Calculated properties

compound & space group & case & method & remark & result \\
\hline
a-SiO2 (4.1 OH/nm²) & - & reaction O-H* + Hf(NMe2)4 → O-Hf(NMe2)3* + HNMe2 (Hf(NMe2)4 = tetrakis(dimethylamido)hafnium) at a full inhibitor layer of dichlorodimethylsilane (bound by SiMe2Cl2 + H* → SiC2H6Cl* + HCl; 2.8 per nm²), 1.45 nm² slab cell, gas phase at 10 Pa & transition-state theory on r²SCAN+rVV10 & not checked against measurements; from a constrained structure, not a true saddle; one patch of a glass that a learned potential made; the slab has a lower form; with estimated vibrations & lg(r_net / s⁻¹) per site, competing pathways excluded, T = 150 °C 0.3; lg(r_net / s⁻¹) per site, competing pathways excluded, T = 250 °C -0.8; lg(r_net / s⁻¹) per site, competing pathways excluded, T = 350 °C -1.5 \\
Mo(CO)6 adsorbed on bare Rh(111) & - & coverage 1.01 per nm², intact & r²SCAN+rVV10 & at best metastable, as a reacted form is lower in r2SCAN+rVV10 & shortest adsorbate-surface O(ads)···Rh(surf) contact (non-bonded) 2.82 angstrom \\
gas-phase dissociative electron attachment e⁻ + SiCl2(OEt) → SiCl2 + OEt⁻ & - & - & PBE0-D3(BJ)//ωB97X-D3(BJ) & not checked against measurements & thermochemical reaction threshold ΔE(0 K) 1.53 eV \\
Y/Ta co-substituted Pca2₁ ZrO2 (Y on 12.5% of cation sites, Ta on 12.5% of cation sites) & - & fully relaxed at zero stress, one Zr24Y4Ta4O64 special quasirandom structure, uniform switching path that exchanges the polar and spacer layers & r²SCAN+rVV10 & another path to the same state is lower & V/N_cation at the transition state 36.81 Å^3; calculated energy band gap (at the transition state) 4.61 eV \\
reaction 2 NH2* → NH3* + NH* on Hf/N-terminated HfN(100) & - & - & rev-vdW-DF2 & the program warned about an electronic state & N-H bond length in the transition state (breaking bond) 1.41 angstrom; transition-state N–H distance for the bond being formed 1.25 angstrom; modulus of the imaginary harmonic frequency of the transition structure on a rigid slab 1009 cm⁻¹; transition-state net Bader charge of the adsorbate -1.14 e; zero-point energy correction to the forward activation energy -0.16 eV \\
clean (010)-oriented NiSi surface (Pnma convention, b shorter than a and c) & - & surface Si atom (bonded to 4 Ni and Si, and to Cl of the adsorbate; 0.1 Å above the adsorbate-free surface's top heavy atom; one of 3 alike) beside reacted MoCl5 (split into Cl4Mo (on Ni and Si) and Cl (on Si)), adsorbate coverage of 0.89 per nm² & PBEsol ΔSCF on r²SCAN+rVV10 geometries & its lab check passed, but had no case like this; the thin slab distorts; the surface is metastable, as it has a lower form; other products may be lower & silicon 2p3/2 electron binding energy below the Fermi level after calibration against a single experimental peak 99.97 eV; ΔBE(Si 2p3/2) vs. the substrate peak 0.20 eV \\
gaseous OsOF4⁻ & - & doublet, anion of: tetrafluorooxoosmium & B2GP-PLYP-D3(BJ)//ωB97X-D3(BJ) & - & ΔE_elec (quartet − doublet) 0.18 eV \\
beta-silicon nitride & - & point defect C_i, charge +3, spin 1/2, about Cs symmetry, nucleus: Si with 4 N at 1.72 to 1.75 Å, 4.32 Å from the atom with the most spin & r²SCAN on HSE06 geometries & - & spin-up minus spin-down electron count in the atom's Voronoi cell 0.006 electrons \\
InGaZnO4 & P2/m & Mn on Ga's site, with its cations ordered, net spin 2 μB at charge +2 and 3 μB at charge +1 & HSE & - & mass-weighted lattice relaxation ΔQ between the +2 and +1 charge states 2.49 amu^½ Å; max. atomic displacement, +2/+1 0.16 angstrom \\
[AsO3(OH)]²⁻(aq) & - & singlet with a tetrahedral ligand arrangement & ωB97M-V/SMD//B3LYP-D4 with no outer waters & - & IAO-derived charge on the arsenic atom 2.05 e; ⟨q_IAO(O_oxo)⟩ -1.18 e; partial charge on the hydroxide ligand from intrinsic atomic orbital analysis -0.51 e; most positive IAO partial charge among the hydrogen atoms 0.404 e \\
the reaction RuH2(PF3)* → RuH2* + PF3* on Al-terminated RuAl(100) & - & - & harmonic transition-state theory on optB88-vdW//rev-vdW-DF2 & the same calculation in rev-vdW-DF2 missed its lab check on barriers; an adsorbate has partly split & log10(k_rev/s⁻¹) at 300 °C, per site at unit coverages -0.5 \\
Ta2AlC MAX phase & - & single-crystalline, specularity parameter p = 0, average over crystal orientations & r²SCAN + a Boltzmann size-effect model & not checked against measurements; its bulk resistivity comes from a calculation that missed its lab check & ρ(295 K) of a square wire, w = h = 5 nm 74.0 micro-ohm cm; ρ(295 K) of a square wire, w = h = 10 nm 48.4 micro-ohm cm; ρ(295 K) of a square wire, w = h = 20 nm 35.5 micro-ohm cm; ρ(295 K) of a square wire, w = h = 50 nm 28.1 micro-ohm cm \\
manganese incorporated on the nickel sublattice at the Σ5 (310) symmetric tilt grain boundary about [001] in CsCl-type NiAl & - & GB solute coverage = 1.29 atoms nm⁻² & RPBE & not checked against measurements & segregation energy from the same sort of site in bulk NiAl (negative if bound) at the most stable site -0.50 eV \\
decomposition of surface-bound Al(CH3)2Cl2 to surface-bound Al(CH3)Cl2 and CH3 on aluminum-terminated Al3Ta(110) & - & - & harmonic transition-state theory on RPBE//rev-vdW-DF2 & a lower path, on which other bonds change too, may exist & lg(k_fwd/s⁻¹) at 200 °C 2.5; lg(k_fwd/s⁻¹) at 300 °C 4.4; lg(k_fwd/s⁻¹) at 400 °C 5.7; log10(k_rev/s⁻¹) at 300 °C, per site at unit coverages 1.4 \\
PbF2(111) in the β phase & - & reaction Pb* + F* + CH3OH(g) → Pb(OCH3)* + HF(g) at a top Pb atom (originally bonded to 7 F), 1.35 nm^2 surface supercell & ωB97M-V//r²SCAN+rVV10 & not checked against measurements & reaction energy of the ligand uptake step 0.57 eV \\
Mo(C4H6)(CO)2⁻ + CO dissociation channel of gas-phase Mo(C4H6)(CO)3⁻ & - & ligand: butadiene & ωB97M-V//ωB97X-D3(BJ) & not checked against measurements & dissociation energy (T = 0 K) 2.00 eV \\
perovskite SrTiO3 with 2 Y for Ti and 1 O vacancy in 8 formula units & - & lowest arrangement found, stress-free, space group P1, pseudocubic axes a ≤ b ≤ c & r²SCAN+rVV10 & not checked against measurements; omits the quantum motion that keeps real SrTiO3 non-polar; includes local shifts around the defects & mean polar off-centring of titanium along the a axis 0.018 angstrom; mean polar displacement Δ_Ti along b 0.080 angstrom; average Ti polar off-centering along c 0.077 angstrom \\
supported Mo_3 cluster on 1L PtSe2 (1T polytype) & - & no reaction with the surface & GGA-PBEsol & the same calculation in r2SCAN+rVV10 missed its lab check; rests on an intact structure that is metastable against reacting with the surface; a lower structure may have been missed; the flat form isn't level & energy of the heaped or upright form less the flat-lying form 0.54 eV \\
clean Si0.5Ge0.5(001)-2×1, strained to the lattice of Si (−2.0%) & - & reaction SiH4(g) → SiH3* + H* (dissociative adsorption) at the two atoms of one dimer (bare Si and bare Si), 2.36 nm² cell & RPBE//r²SCAN+rVV10 & not checked against measurements; one random arrangement of the alloy & adsorption energy before reaction, E(adsorbed) − E(separated) 0.15 eV; reaction energy relative to the separated reactants -1.56 eV \\
HfF4 (100) & - & reaction Hf* + 4 F* + 2 HI(g) → Hf vacancy + HfF2I2(g) + 2 HF(g) at a top Hf atom (originally bonded to 6 F), 1.52 nm^2 surface supercell & r²SCAN+rVV10 & this method missed its lab check on which materials etch & overall reaction energy, normalized per atom removed 4.29 eV \\
zirconium nitride & Fm-3m, cubic & random substitution of nitrogen by chlorine, 12.0 defects per 100 lattice sites, i.e. 24% of the N sublattice & r²SCAN on PBEsol geometries & - & density of states at the Fermi level 0.37 states/(eV atom) \\
clean TiN(100) & - & reaction [C4H7O]* + Ru(EtCp)(dmpd) → dmpd* + [C4H7O]Ru(EtCp)* (Ru(EtCp)(dmpd) = (2,4-dimethylpentadienyl)(ethylcyclopentadienyl)ruthenium) at a full inhibitor layer of butanal (bound by butanal → C4H7O* + ½ H2; 5.6 per nm²), less one molecule per cell,, simulation cell cross-section 1.78 nm² & rev-vdW-DF2//r²SCAN+rVV10 & not checked against measurements; a structure isn't fully relaxed; from a constrained structure, not a true saddle & ΔETS (vs. separated reactants) 4.51 eV; activation barrier relative to the adsorbed state 5.09 eV \\
freestanding polar orthorhombic (Pmn2_1) HfO2 (011) slab with 5 cation layers & - & indexed on a 3.4 × 5.1 × 3.8 Å cell, 1×2 cell, with 1 × (O²⁻ added on the positive face and O²⁻ taken off on the negative face) per 87 Å² cell & r²SCAN+rVV10 & not checked against measurements; includes the effect of the field from its faces' net charge; it may have no barrier to the lower form; only metastable & slab energy in excess of the bulk crystal divided by the total area of both surfaces 1.572 J/m2; ΔE vs. bulk monoclinic (P21/c) 536.2 meV per cation; E − E_min (E_min: lowest energy found for this film) 39 meV per cation \\
O vacancy in an a-HfO2 stack contacted on both sides by TaN(001) electrodes & - & 2.1 Å from the outermost atomic plane of the electrode at interface 1, coordinated by 3 Hf and 1 Ta, 8.0×10¹³ cm⁻² & r²SCAN & one site in one model & number of electrons donated to the metal gate by the defect, Bader partitioning 0.40; shortest cross-vacancy Hf-Hf distance 3.26 angstrom \\